DFT results

[r2SCAN on r2SCAN+rVV10 geometries] hydroxylated α-cristobalite SiO2(101) (single silanols, 4.9 OH/nm²), C atom (in a molecule with no bond to the surface; bonded to 3 H and O; one of 2 alike) of intact adsorbed SiMe2(OMe)2, coverage 0.61 per nm²: initial-state Bader charge of C (no core hole) = 0.43 e, atoms-in-molecules (AIM) charge on C with the core vacancy present and its charge counted = -0.59 e, Bader electrons gained by the adsorbate upon core-hole creation (overestimates the charge transfer) = 0.06, difference between the highest and lowest initial-state C 1s shifts of like atoms = 0.12 eV